[DFT-HSE06] theta-Al2O3, Ca interstitial migration, path: the lowest for long-range travel along one line, charge +2 (remark: not checked against measurements): ΔP_min, lowest principal value of the transition-state elastic dipole tensor less the orientational average of the ground-state one (P > 0 for expansion) = -12.6 eV, middle eigenvalue of ΔP = P_saddle − ⟨P_ground state⟩, with ⟨ ⟩ the average over orientations (positive for lattice expansion) = 0.7 eV, highest principal value of the activation elastic dipole tensor (saddle point minus orientation-averaged ground state, positive for expansion) = 19.4 eV